Calculated properties

Crystal & Space group & Case & Theory & Remark & Result \\
\hline
GaAlNSb & P3m1, #156 & - & PBE & doubtful: the cell is unstable against strain in DFT & C11 133.2 GPa; C12 76.13 GPa; C13 11.16 GPa; C33 51.37 GPa; C44 -29.70 GPa \\
Sr3V2O8 & R-3m & - & r2SCAN & - & formation energy from the elements -3.13 eV atom⁻¹ \\
GeSiO4 & Cmmm & on the lattice of HfSiO4 & PBE & doubtful & average high-frequency dielectric constant 4.955 \\
Sc3AlN4 & Pm & -1% biaxial strain in the (010) plane & PBE & - & unit cell dimension a 4.479 angstrom; b-axis lattice constant 3.621 angstrom; unit-cell parameter c 6.259 angstrom; ρ$_{calc}$ 3.564 g/cm3; mean nearest-neighbour distance 2.045 angstrom; distance from scandium to the closest atom in its first coordination shell 2.055 angstrom \\
MoNbN$_2$ & P3m1, #156 & at a pressure of 10 GPa & PBEsol & - & DOS within ~0.4 eV of E$_F$ 0.565 states/eV per atom \\
InGaAlSb$_3$ & Cm, #8 & - & PBEsol & doubtful: the gap is so narrow that the bands may be inverted & harmonic average of the effective mass of holes over crystal directions 0.056 mₑ \\
ZrVP & Pnma, #62 & - & PBE & - & formation energy from the elements -1.13 eV atom⁻¹ \\
InScO3 & P63/mmc & - & r2SCAN+rVV10 & doubtful & harmonic average of the effective mass of holes over crystal directions 0.752 mₑ \\
ZrTi$_2$VC$_4$ & Pmmm, #47 & - & PET-MAD-S 1.6 (machine-learned potential) & - & VRH shear modulus G 166.1 GPa; Young's modulus (Voigt–Reuss–Hill average) 404.2 GPa; ν (Hill average) 0.217; longitudinal sound velocity v$_l$ (polycrystalline) 9.075 km s⁻¹; speed of sound (shear waves, polycrystal) 5.456 km s⁻¹; Debye characteristic temperature from elastic data 816.9 K \\
Se & Pbam & - & PBE+D3(BJ) & - & DOS within ~0.2 eV of E$_F$ 0.475 states/eV per atom; ΔE (vs. P3121 phase) 99.30 meV per atom \\
GaPSe$_4$ & I$\bar{4}$, #82 & under biaxial strain of -2.4% in the (001) plane & RPBE & - & m$_e$* 1.17 mₑ \\
PbSiC2 & P63mc & - & PET-OMat-S+D3(BJ) (machine-learned potential) & - & frequency of the lowest Γ-point optical mode (negative values denote imaginary frequencies) 57.80 cm⁻¹ \\